{"formula": "Pb4S3Se", "sg": "R-3m, #166", "case": "(11-20) surface, 4.2 Å slab", "xc": "PBEsol", "ionisation energy [eV]": 4.83}
{"formula": "CrNbO4", "sg": "I-4m2", "case": "(100) surface, 7.7 Å film", "xc": "AM05", "ionisation energy [eV]": 4.78}
{"formula": "chalcopyrite ZnGeAs2", "case": "(110) surface, 4.0 Å slab", "xc": "PBE", "ionisation energy [eV]": 5.36}
{"formula": "CsRbF2", "sg": "R-3m", "case": "(11-20) surface, 8.4 Å film", "xc": "PBE", "ionisation energy [eV]": 5.19}
{"formula": "wurtzite AlP", "case": "(10-10) surface, 16.8 Å slab", "xc": "PBE0@PBE", "ionisation energy [eV]": 6.49}
{"formula": "SnSi3", "sg": "R3m", "case": "(11-20) surface, 6.1 Å film, hydrogen-capped", "xc": "rVV10", "ionisation energy [eV]": 4.99}
{"formula": "In2O3", "sg": "Pbcn", "case": "(010) surface, 5.6 Å film", "xc": "HSE06@PBE", "ionisation energy [eV]": 7.59, "experiment": "In2O3 (Ia-3): ionisation energy = 8.15 eV"}
{"formula": "beta-SiC", "case": "(110) surface, H-capped slab of thickness 15.5 Å", "xc": "LDA", "ionisation energy [eV]": 5.18}
{"formula": "Ga2TeSe", "sg": "P-3m1, #164", "case": "atomically thin sheet, 1 ML", "xc": "PBE+D3", "remark": "doubtful", "ionisation energy [eV]": 5.01}
{"formula": "antifluorite K2S", "case": "(111) surface, 8.5 Å slab", "xc": "PBEsol", "ionisation energy [eV]": 3.26}
{"formula": "BaSrZr2O6", "sg": "I-42m, #121", "case": "(100) surface, 11.8 Å slab", "xc": "PBE", "ionisation energy [eV]": 5.76}
{"formula": "zircon-type ScPO4", "sg": "I41/amd", "case": "(110) surface, 4.7 Å film", "xc": "r2SCAN+rVV10", "ionisation energy [eV]": 8.22}
{"formula": "InAl2P3", "sg": "I-4m2, #119", "case": "(100) surface, 7.9 Å slab", "xc": "PBEsol", "ionisation energy [eV]": 5.51}
{"formula": "tetragonal HfO2", "case": "(100) surface, 12.4 Å slab", "xc": "PBE", "ionisation energy [eV]": 5.36}
{"formula": "ScNbO4", "sg": "Pmn2_1, #31", "case": "(100) surface, 5.1 Å slab", "xc": "PBEsol", "ionisation energy [eV]": 6.68}
{"formula": "ilmenite-type LiAsO3", "case": "(11-20) surface, 9.6 Å slab", "xc": "PBE", "ionisation energy [eV]": 7.44}